With ωB97X-D3(BJ), we obtain for the transition state of the gas-phase silylation Mo(CH2CHCH2)Cp(CO)2 + Si2Cl6 → Mo(SiCl3)Cp(CO)2 + SiCl3CH2CHCH2 (singlet path) a d(Si–C) of the forming bond of 1.88 Å and a Mayer bond index for the forming Si-C bond of 0.97.
Calculations on self-trapped holes (a peroxide at charge +2) in amorphous In-Ga-Zn oxide (In:Ga:Zn = 2:3:1) (on atoms within a few Å of an O site at the top of the valence band, originally bonded to Ga at 1.86 Å, Zn at 1.88 Å, In at 2.06 Å) with HSE06 (relaxed in HSE06) (remark: a learned potential made the glass; not checked against measurements, and a related check on crystals missed; one site in one model; a lower form of another sort isn't counted) yield an Ec − ε(+/2+) of 1.31 eV and an ε(+/2+) − Ev of 1.34 eV.
With r2SCAN+rVV10, we obtain for tetragonal HfO2:Ca,Nb (P42/nmc, 6.25% Ca and 12.5% Nb relative to all cations) (stress-free, one quasi-random Hf26Nb4Ca2O64 cell) (remark: the tetragonal cell is distorted, and is tetragonal only on average) an effective coordination number of oxygen of 3.0 and an average first-shell bond length of O of 2.102 Å.
With r2SCAN ΔSCF on r2SCAN+rVV10 geometries, we obtain for a surface Co atom (bonded to 9 Co, and to Ga of the adsorbate; level with the adsorbate-free surface's top heavy atom; one of 2 alike) beside intact adsorbed GaMe3 on bare Co(0001) (coverage 1.19 per nm²) (remark: its lab check passed, but had no case like this; at best metastable, as a reacted form is lower; about the mean of a spin-split line) a Co 2p3/2 CLS relative to the substrate component of -0.09 eV, a Co 2p3/2 BE shift from the substrate line (initial-state part only) of -0.12 eV and a Co 2p3/2 core-level shift from the substrate line (final-state part only) of 0.03 eV.
With rev-vdW-DF2, we obtain for the reaction AlH2(N(CH3)3)* → AlH2* + N(CH3)3* on Al-terminated D023-ZrAl3(110) a breaking Al-N bond distance at the TS of 3.02 Å, an imaginary frequency of the transition state (magnitude, rigid slab) of 54 cm^-1, a Bader charge on the adsorbate in the transition state (net) of -0.57 e and a zero-point energy correction to the forward activation energy of -0.04 eV.
With ωB97M-V/SMD//B3LYP-D4, we obtain for the breaking of the Si-N bond by HF2⁻(aq) in SiN_x modeled as the cluster Si(NH2)3-NH2 (6 further explicit waters, etchant at 1 mol/L, associative path) (remark: this method missed its lab check; the change with temperature is unreliable; ωB97M-V's Si-N barriers are far below those from measured etch rates) a Δ‡G at 80 °C (greatest increase from the reactants or any preceding local minimum) of 30.5 kJ mol⁻¹ and a log10 of the pseudo-first-order Eyring rate constant per bond in s⁻¹ at 80 °C and 1 mol/L etchant of 8.4.
Calculations on PtAl2 (Fm-3m) (fluorite-type structure, in shear on (111) along [-1-12], other stresses relaxed) with DFT (r2SCAN) (remark: past the first instability in r2SCAN) yield a strain perpendicular to the slip plane at a shear strain of 10.5% of -1.6 %, a strain perpendicular to the slip plane at a shear strain of 11.8% of -2.1 %, a strain perpendicular to the slip plane at a shear strain of 12.9% of -2.5 %, a strain perpendicular to the slip plane at a shear strain of 14% of -3.0 % and a strain perpendicular to the slip plane at a shear strain of 17.5% of -5.1 %.
With B3LYP-D4/C-PCM with no outer waters, we obtain for [Zr(C3H4O3)(H2O)6]²⁺ dissolved in water (square antiprismatic, singlet, ligand bound by 1 alcohol O and 1 carboxyl O; ligand, in any protonation state: L-lactate) an O–H bond length for the most positively charged H of 0.972 Å, a vibrational zero-point energy of 583.7 kJ mol⁻¹ and a Zr coordination number of 8.
With G0W0@ωB97X-D3(BJ)//ωB97X-D3(BJ), we obtain for gaseous SiH3(iBu) (name: isobutylsilane) a binding energy of occupied level 7 counted down from the HOMO, degenerate levels counted once of 14.6 eV, a binding energy of occupied level 8 counted down from the HOMO, degenerate levels counted once of 15.2 eV, a binding energy of occupied level 9 counted down from the HOMO, degenerate levels counted once of 15.9 eV, a binding energy of occupied level 10 counted down from the HOMO, degenerate levels counted once of 17.6 eV and a binding energy of occupied level 11 counted down from the HOMO, degenerate levels counted once of 19.0 eV.
Calculations on the Zr_Si-Va_O complex in α-quartz SiO2 (P3_221) (net spin 0 μB at charge 0 and 1 μB at charge -1) with HISS (remark: such barriers missed their lab check, and real ones can be far lower) yield a ΔEb for e⁻ capture (Marcus), initial charge state 0 of 0.03 eV.
With harmonic transition-state theory on r2SCAN+rVV10//rev-vdW-DF2, we obtain for the reaction Ru(Cp)* → Ru(cyclo[CCHCHCHCH])* + H* on Ru(10-11) (remark: the same calculation in rev-vdW-DF2 missed its lab check on barriers; an adsorbate's ring lies on the surface, and has nearly left its metal) a log10 of the backward rate constant in site⁻¹ s⁻¹ at 300 °C and unit coverages of 2.6.
Calculations on interstitial O near the interface of Al2O3 on cation-terminated In0.5Ga0.5As(001) (0.8 Å into the In0.5Ga0.5As from interface 2, the lower cation-terminated (001) face of In0.5Ga0.5As against Al2O3, bonded to 1 As + 1 In at charge 0, bonded to 1 Ga + 2 In at charge -2) with hybrid DFT (HSE06) (remark: one site in one model; one charge is only metastable; this method missed its lab check; includes rebonding) yield an offset ΔQ of the potential energy minima in the configuration coordinate diagram, 0/-1 of 21.7 amu^½ Å.